Formula; Symmetry; Method; Remark; Net moment [μB/atom]
CsBeP; P6_3/mmc, No. 194; r2SCAN meta-GGA; -; 0.0
Cd3GeO5; P4/nmm, No. 129; r2SCAN meta-GGA; -; 0.0
MgPd11P2; P4/mmm, No. 123; r2SCAN meta-GGA; -; 0.0
Ti3OsB4; Pmmm, No. 47; r2SCAN meta-GGA; -; 0.0
Ca2IrTaO6; P21/c; DFT (PBEsol); -; 0.0
hexagonal cadmium sulphide; -; r²SCAN+rVV10; -; 0.0
TiVWB6; P-6m2, No. 187; r2SCAN meta-GGA; -; 0.0
calcium orthoplumbate (Ca2PbO4); Pbam, No. 55; r2SCAN meta-GGA; -; 0.0
MgTa4N3; P-1, No. 2; r2SCAN meta-GGA; -; 0.0
TaRe; Pm-3m, No. 221; r2SCAN meta-GGA; -; 0.0
Sc2NbWC3H; R3m, No. 160; r2SCAN meta-GGA; -; 0.0
HfTa3Ni3Al5; Cm, No. 8; r2SCAN meta-GGA; the magnetic order is undecided; 0.2
Ba3SrPb2Ti2O12; R-3; r2SCAN meta-GGA; -; 0.0
CoRu7; P-6m2, No. 187; r2SCAN meta-GGA; -; 0.0
Ta2CoNiB2; Pmc2_1, No. 26; DFT (PBEsol); -; 0.0
ScZr2Ti2Os5; P4/mmm, No. 123; r2SCAN meta-GGA; -; 0.0
MgNb2O4; Pnnm, No. 58; DFT (PBEsol); -; 0.0
YMgPt; P-62m, No. 189; r2SCAN meta-GGA; -; 0.0
Fe5Co4Al; P4/mmm, No. 123; r2SCAN meta-GGA; -; 2.1
TiTaVCr3; R3m, No. 160; r2SCAN meta-GGA; -; 0.0
PdSn4O10; Pmn2_1, No. 31; r2SCAN meta-GGA; -; 0.0
ScZrTiOs3; P4mm, No. 99; r2SCAN meta-GGA; -; 0.0
La2NBr; R-3m, No. 166; r²SCAN+rVV10; -; 0.0
Hf5Zr4; P63/mcm; r2SCAN meta-GGA; -; 0.0
LiHf3Re2; P-3m1, No. 164; r2SCAN meta-GGA; -; 0.0
HfNF; I4_1md, No. 109; r2SCAN meta-GGA; -; 0.0
Ta3WCN3; Pmm2; r2SCAN meta-GGA; -; 0.0
LaSc26Bi13; P4mm; r²SCAN+rVV10; the magnetic order is undecided; 0.2
TiRu6Si5; Cmmm, No. 65; r2SCAN meta-GGA; -; 0.0
Pt4InSn; Cm, No. 8; r2SCAN meta-GGA; -; 0.0
PbSn3O8; P2/m; r2SCAN meta-GGA; -; 0.0
Y3N2; R-3m; r²SCAN+rVV10; the magnetic order is undecided; 0.0